Computed values

Substitutional Br on the Te site in PtSeTe (C2/m) (1 out of 12) was studied in N12 (remark: doubtful: it includes the strain energy of another functional's geometry), where its substitutional energy equals 0.42 eV.

Within r²SCAN, substitutional Ge on the Zn site in Cu2ZnSiSe4 (Pmn21) (1 out of 4) is found to have a substitutional energy of 1.98 eV.